Computed values

crystal	space group	method	result
Ni1 Pt1 Zn3	C2/c, #15	DFT (r2SCAN)	electric field gradient V_zz at Ni 2.36 ×10²¹ V/m²; η of the EFG at Ni 0.01; magnitude of the Ni quadrupole coupling constant 9.24 MHz; highest Ni NQR frequency 4.62 MHz
La1 Pu1 S4 Th2	P2/m, #10	DFT (r2SCAN)	Fermi-level density of states g(E_F) in the presence of SOC 0.63 per eV per atom
Cl4 Cs2 F2 Os1	I4/mmm, #139	r²SCAN+rVV10	Os–F nearest-neighbor distance 1.91 Å; Os–Cl nearest-neighbor distance 2.35 Å; Cs–Cl nearest-neighbor distance 3.52 Å
As2 O1 S2	P1, #1	r²SCAN+rVV10	24 component of the elastic stiffness tensor in Voigt notation 3.9 GPa; 25 component of the elastic stiffness tensor in Voigt notation -1.2 GPa; 26 component of the elastic stiffness tensor in Voigt notation -1.5 GPa; 34 component of the elastic stiffness tensor in Voigt notation 12.7 GPa; 35 component of the elastic stiffness tensor in Voigt notation -7.8 GPa; 36 component of the elastic stiffness tensor in Voigt notation -2.7 GPa
Ga2 Nb1 Pd9	P4/mmm, #123	DFT (r2SCAN)	optical dielectric constant (real part, 633 nm) -1.4; imaginary dielectric function ε_2(633 nm) 41
Au1 Mo1 Pd1	I4mm, #107	DFT (r2SCAN)	σ_abs/V for a small spherical nanoparticle in water at λ = 400–700 nm 14 μm²/μm³; σ_abs/V for a small spherical nanoparticle in water at λ = 700–1350 nm 3.3 μm²/μm³
Ni4 Ti5 Zn1	P4/mmm, #123	DFT (r2SCAN)	Ti-3d N(E_F) per eV per Ti atom 0.95; Ni-3d N(E_F) per eV per Ni atom 0.53; Zn-3d N(E_F) per eV per Zn atom 0.014
Cs2MnAlS4	Fddd	r²SCAN+rVV10	Al–S nearest-neighbor distance 2.25 Å; Mn–S nearest-neighbor distance 2.29 Å; Cs–S nearest-neighbor distance 3.61 Å